DFT results

crystal & symmetry & case & method & remark & result \\
\hline
ScInAlN3 & Imm2, no. 44 & +0.8% strain applied along the [001] axis & GGA-PBEsol & - & hole effective mass (harmonic mean over directions) 0.520 m₀; strain energy Es 0.657 meV atom⁻¹; uniaxial normal stress (compression negative) 2.759 GPa \\
Ag2MgHgAs2S6 & P1 & -0.75% uniaxial strain along [100] & mBJ & - & hole effective mass (harmonic mean over directions) 1.316 m₀ \\
W3S5Se & - & freestanding sheet, uniaxially strained by +2.25% along a shortest lattice vector & GGA-PBEsol & doubtful & hole effective mass (harmonic mean over directions) 0.408 m₀ \\
ClF3 & Cmc2_1, no. 36 & - & DFT-LDA & - & hole effective mass (harmonic mean over directions) 2.299 m₀ \\
half-Heusler HfCoBi & - & - & GGA-PBEsol & doubtful & hole effective mass (harmonic mean over directions) 0.405 m₀ \\
Al3As2Sb & Cm, no. 8 & fixed Ga3As2Sb cell & GGA-PBEsol & doubtful & hole effective mass (harmonic mean over directions) 0.382 m₀ \\
Mo2Se3Te & P3m1, no. 156 & biaxially strained by +0.5% in the (0001) plane & r2SCAN meta-GGA & - & hole effective mass (harmonic mean over directions) 1.011 m₀ \\
Na2CuP & Cmcm, no. 63 & -1.2% strain applied along the [100] axis & GGA-PBEsol & - & hole effective mass (harmonic mean over directions) 0.547 m₀; strain energy Es 0.737 meV atom⁻¹; uniaxial normal stress (compression negative) -0.939 GPa \\
SnSb2O6 & R3, no. 146 & +1% strain applied along the [11-20] axis & PBE+D3(BJ) & doubtful & hole effective mass (harmonic mean over directions) 2.395 m₀ \\
ScTaCl8 & P2 & - & GLLB-SC & doubtful & hole effective mass (harmonic mean over directions) 2.303 m₀ \\
SnO & Pmn21 & - & LAK & - & hole effective mass (harmonic mean over directions) 0.735 m₀ \\
PbTiCl6 & R3 & - & PBE+D3(BJ) & - & hole effective mass (harmonic mean over directions) 2.279 m₀; modulus of rigidity (Hill average) 5.79 GPa; E_Hill 15.31 GPa; C11 25.58 GPa; C12 16.55 GPa \\
CdSn2ZnO4 & P4mm, no. 99 & - & PBE+D3(BJ) & - & hole effective mass (harmonic mean over directions) 0.681 m₀ \\
SnSi4Ge5 & I-4 & -1% uniaxial strain along [001] & r2SCAN meta-GGA & - & hole effective mass (harmonic mean over directions) 0.162 m₀; strain energy Es 0.818 meV atom⁻¹; uniaxial normal stress (compression negative) -1.079 GPa \\
LiFeF4 & I4_1/amd, no. 141 & under 5 GPa & mBJ & not the ground state; doubtful & hole effective mass (harmonic mean over directions) 2.579 m₀ \\
In2SeS & P-6m2, no. 187 & biaxially strained by -0.8% in the (0001) plane & PBE+D3(BJ) & - & hole effective mass (harmonic mean over directions) 0.214 m₀; strain energy Es 1.222 meV atom⁻¹; ⟨σ∥⟩ (tension positive) -0.689 GPa \\
YAlIn2N4 & Pmm2, no. 25 & - & r2SCAN meta-GGA & doubtful & hole effective mass (harmonic mean over directions) 0.531 m₀ \\
Mg2ZrSnO6 & P4/mmm, no. 123 & - & LDA (VWN) & doubtful & hole effective mass (harmonic mean over directions) 1.416 m₀ \\
Sc2GaAlO6 & P-6m2, no. 187 & biaxially strained by -2% in the (0001) plane & r2SCAN meta-GGA & - & hole effective mass (harmonic mean over directions) 1.227 m₀ \\
SnWO5 & Pmc2_1, no. 26 & +2% strain along [001], no Poisson relaxation & r2SCAN+SOC & - & hole effective mass (harmonic mean over directions) 5.035 m₀; strain energy Es 0.705 meV atom⁻¹; uniaxial normal stress (compression negative) 0.706 GPa \\
Ba3HfZr2O9 & P4/mmm, no. 123 & - & GGA-PBE & doubtful & hole effective mass (harmonic mean over directions) 1.270 m₀ \\
CdZn2S2Se & P3m1, no. 156 & fixed MgZn2S2Se cell & PBEsol+D3(BJ) & - & hole effective mass (harmonic mean over directions) 0.289 m₀ \\
Ba2LaNbO6 & C2/m, no. 12 & biaxially strained by -1.6% in the (010) plane & AM05 & - & hole effective mass (harmonic mean over directions) 1.528 m₀ \\
Pb2HfTiO6 & P4mm, no. 99 & - & SCAN & - & hole effective mass (harmonic mean over directions) 0.524 m₀ \\